compound; case; theory; remark; log10 of the unblocked reaction probability per gas-surface encounter at 300 °C (no blocking by the layer)
reaction Ir(MeCp)(chd)* → Ir(cyclo[CH2CHCHCHCHCH])(MeCp)* + H* on Ir(111) precovered with 5.0 O per nm²; 1.61 nm² cell, chd: 1,3-cyclohexadiene; harmonic transition-state theory on rev-vdW-DF2; "this method missed its lab check on clean surfaces' barriers; any barrier to entering the layer is left out; may be too fast, as any rise to the separated fragments isn't counted"; 0.0